Simulation summary

[transition-state theory on r2SCAN+rVV10] bare (110) face of tungsten, reaction Hf(NMe2)4 → C8H23HfN4* + H* (by C-H scission; Hf(NMe2)4 = tetrakis(dimethylamido)hafnium) at a full inhibitor layer of butyltrihydroxysilane (bound by Si(nBu)(OH)3 → SiC4H11O3* + ½ H2; 5.4 per nm²), less one molecule per cell,, supercell area 1.48 nm², p_gas = 10 Pa (remark: not checked against measurements; from a constrained structure, not a true saddle; the final products' energy is unknown; the reference layer relaxed to a lower form; with estimated vibrations): log10 of the net rate per site in s⁻¹ at 150 °C, ignoring competing reactions = -56.1, log10 of the net rate per site in s⁻¹ at 250 °C, ignoring competing reactions = -46.6, log10 of the net rate per site in s⁻¹ at 350 °C, ignoring competing reactions = -40.2
[transition-state theory on rev-vdW-DF2//r2SCAN+rVV10] Ru(0001) with a (2×2) overlayer of 0.25 ML O in hcp hollow sites, reaction [C6H5N]H* + Hf(NMe2)4 → [C6H5N]Hf(NMe2)3* + HNMe2 (Hf(NMe2)4 = tetrakis(dimethylamido)hafnium) at a full inhibitor layer of aniline (bound by aniline → C6H6N* + ½ H2; 4.0 per nm²), supercell area 1.76 nm², p_gas = 10 Pa (remark: not checked against measurements; from a constrained structure, not a true saddle; the final products' energy is unknown; with estimated vibrations): log10 of the net rate per site in s⁻¹ at 150 °C, ignoring competing reactions = -51.0, log10 of the net rate per site in s⁻¹ at 250 °C, ignoring competing reactions = -42.3, log10 of the net rate per site in s⁻¹ at 350 °C, ignoring competing reactions = -36.4
[r2SCAN+rVV10] bare (111) face of copper, reaction [C6H6N]* + Ru(dmpd)2 → dmpd* + [C6H6N]Ru(dmpd) (Ru(dmpd)2 = bis(2,4-dimethylpentadienyl)ruthenium) at a full inhibitor layer of aniline (bound by aniline → C6H6N* + ½ H2; 5.4 per nm²), cell footprint 1.48 nm² (remark: not checked against measurements; a surface atom is drawn up, over an unknown barrier; an inhibitor lifts off the surface, over an unknown barrier; from a constrained structure, not a true saddle): TS energy relative to separated reactants = 3.28 eV, E_TS − E_IS, with the adsorbed state as initial state (IS) = 3.79 eV
[transition-state theory on rev-vdW-DF2//r2SCAN+rVV10] α-cristobalite SiO2(101) at a coverage of 4.9 Cl nm⁻², reaction Cl* + HfCp(NMe2)3 → NMe2* + Hf(C5H5)Cl(NMe2)2 (HfCp(NMe2)3 = (cyclopentadienyl)tris(dimethylamido)hafnium), supercell area 1.63 nm², p_gas = 10 Pa (remark: this method missed its lab check on sticking probabilities; a lower path may exist): log10 of the net rate per site in s⁻¹ at 150 °C, ignoring competing reactions = -9.8, log10 of the net rate per site in s⁻¹ at 250 °C, ignoring competing reactions = -8.7, log10 of the net rate per site in s⁻¹ at 350 °C, ignoring competing reactions = -7.9, log10 of the net rate per site in s⁻¹ at 450 °C, ignoring competing reactions = -7.3
[rev-vdW-DF2//r2SCAN+rVV10] amorphous HfO2 with 6.7×10¹⁴ OH/cm², reaction O-H* + Hf(NMe2)4 → O-Hf(NMe2)3* + HNMe2 (Hf(NMe2)4 = tetrakis(dimethylamido)hafnium) at a full inhibitor layer of (dimethylamino)dimethyl(3,3,3-trifluoropropyl)silane (bound by SiMe2(C2H4CF3)(NMe2) + H* → SiC5H10F3* + C2H7N; 1.7 per nm²), cell footprint 1.19 nm² (remark: not checked against measurements; a surface atom is drawn up, over an unknown barrier; one patch of a glass that a learned potential made; the top may be a constrained point on the way into the layer): TS energy relative to separated reactants = 0.33 eV, ΔE_TS, inhibited minus uninhibited surface, each at its best site = 1.99 eV
[transition-state theory on r2SCAN+rVV10] bare TiN(100), Mo(CO)6 adsorbed on a full inhibitor layer of HCOOH (bound by HCOOH → CHO2* + ½ H2; 5.6 per nm²), 1.78 nm² cell, gas at 10 Pa (remark: not checked against measurements; its electronic state is in doubt; with estimated vibrations): log10 of the equilibrium fractional coverage of the molecular (non-dissociated) precursor state at 250 °C, ignoring its reactions = -9.9
[r2SCAN+rVV10] bare (110) face of molybdenum, dicarbonyl(cyclopentadienyl)cobalt adsorbed, cell footprint 1.12 nm² (remark: a structure isn't fully relaxed; the adsorbed molecule has a nearly broken bond): shift in the slab cell's dipole moment caused by adsorption (positive end towards vacuum counted as positive) = 0.37 e Å, work function change upon adsorption = -0.66 eV, vibrational zero-point term in the adsorption energy = -0.23 eV, harmonic adsorption entropy at 250 °C and 1 bar = -229 J/(mol K)